DFT results

Compound & Space group & Functional & Magnetization M [μB per atom] \\
\hline
Li$_{2}$Si$_{2}$O$_{5}$ & Ccc2, orthorhombic & r2SCAN & 0.00 \\